Relaxed structures from a DFT study of the reaction MoO2Cl2* + H* → MoO2Cl* + HCl* on Si-terminated Mo3Si(110) precovered with 14.8 H per nm²

They can include metastable forms and reference structures, such as a clean host or a free molecule. Learned potentials proposed many of the starting structures, and made any amorphous part.

A slab (H20Mo48Si24), relaxed in rev-vdW-DF2 with the first 32 atoms held:
92
Lattice="11.9807 0 0 -3.9936 11.2955 0 0 0 22.5" pbc="T T F"
Si 5.99 0 6
Si 9.984 1.412 6
Si 1.997 2.824 6
Si 5.99 4.236 6
Si -1.997 5.648 6
Si 1.997 7.06 6
Si 5.99 8.472 6
Si -1.997 9.884 6
Mo 0.499 0.706 6.865
Mo 3.494 0.706 6.865
Mo -0.499 3.53 6.865
Mo 8.486 3.53 6.865
Mo 4.493 6.354 6.865
Mo 7.488 6.354 6.865
Mo 0.499 9.178 6.865
Mo 3.494 9.178 6.865
Mo 7.987 0.706 7.729
Mo 5.99 2.118 7.729
Mo 3.994 3.53 7.729
Mo 1.997 4.942 7.729
Mo 0 6.354 7.729
Mo -1.997 7.766 7.729
Mo 7.987 9.178 7.729
Mo 5.99 10.589 7.729
Mo 1.498 2.118 8.594
Mo 10.483 2.118 8.594
Mo 6.489 4.942 8.594
Mo 9.485 4.942 8.594
Mo 2.496 7.766 8.594
Mo 5.491 7.766 8.594
Mo -1.498 10.589 8.594
Mo 1.498 10.589 8.594
Si 3.986 1.413 9.431
Si 7.988 2.827 9.418
Si -0.01 4.242 9.438
Si 3.996 5.655 9.446
Si 7.998 7.062 9.408
Si -0.002 8.468 9.444
Si 4.002 9.88 9.42
Si -3.976 11.288 9.423
Mo 9.412 0.656 10.316
Mo 6.516 0.784 10.333
Mo 5.483 3.443 10.312
Mo 2.537 3.607 10.309
Mo 1.41 6.324 10.323
Mo 6.567 9.237 10.286
Mo -1.45 6.409 10.357
Mo -2.48 9.093 10.351
Mo 1.97 0.698 11.143
Mo -0.029 2.094 11.092
Mo 9.959 3.515 11.146
Mo 7.985 4.946 11.105
Mo 2.006 9.194 11.089
Mo -0.001 10.594 11.138
Mo 5.995 6.376 11.153
Mo 4.015 7.772 11.159
Mo 3.616 5.08 12.045
Mo 4.473 10.521 12.035
Mo 7.48 10.664 12.034
Mo 8.377 7.647 12.144
Mo 4.37 1.962 12.169
Mo 7.537 2.219 12.244
Mo 0.432 4.757 12.196
Mo -0.388 7.841 12.376
H 0.625 0.942 12.503
H -0.734 3.25 12.537
H 8.693 3.758 12.538
H 3.258 9.038 12.486
H 0.718 9.418 12.501
H 3.302 0.364 12.566
H 7.388 6.034 12.555
Si 2.178 2.961 12.695
Si 5.808 4.111 12.711
Si 1.997 6.829 12.719
Si 6.063 8.591 12.699
Si -2.133 9.71 12.838
Si 6.044 0.196 12.852
Si 9.88 1.313 12.864
Si -1.898 5.759 12.889
H 6.968 3.322 13.646
H 1.046 3.77 13.65
H 0.923 7.682 13.681
H -0.847 8.86 13.724
H 7.428 1.56 13.837
H -0.932 7.096 13.83
H 4.596 1.802 13.879
H 0.225 5.058 13.879
H 8.586 7.756 13.858
H 10.386 1.72 14.224
H 9.669 5.26 14.237
H -2.263 10.418 14.164
H 2.009 10.823 14.193
